Computed values

Crystal	Space group	System	Functional	Remark	Result
Bi3Pb7O2	No. 139	-	TM	doubtful	DOS within ~0.4 eV of EF 0.329 states/eV per atom
strontium fluorotitanate	No. 166	-	DFT-HSE06	-	calculated band gap Eg 6.51 eV
Mg4CuGa	I422	at 4 GPa	DFT-PBEsol	-	atomic volume 17.7 Å³/atom
LiAuAl2Se4	I-42m	-	BLYP	doubtful	direction-averaged hole mass mh (harmonic mean) 0.964 m_0
C4Cl3CoO4Ge	No. 146	-	PBEsol+DMFT	-	maximum dynamically screened moment of a d shell in the paramagnetic state 0.000 μ_B; largest unscreened (instantaneous) d-shell local moment 1.280 μ_B
Si2CGe	Pmc21	-1.5% biaxial strain in the (100) plane	DFT-PBEsol	-	DOS within ~0.2 eV of EF 0.062 states/eV per atom; strain energy per atom 6.255 meV/atom; average in-plane stress (tensile positive) -4.627 GPa
NiPd2ZrSi4	No. 6	(100) plane strained biaxially by +0.75%	DFT-PBEsol	-	DOS within ~0.2 eV of EF 0.372 states/eV per atom; strain energy per atom 0.899 meV/atom; average in-plane stress (tensile positive) 1.361 GPa
SnB2VO6	No. 148	ε_[0001] = -1.6%, uniaxial	DFT-r2SCAN	-	largest local spin magnetic moment μ_spin 1.066 μ_B; strain energy per atom 0.934 meV/atom; uniaxial stress σ (positive in tension) -1.414 GPa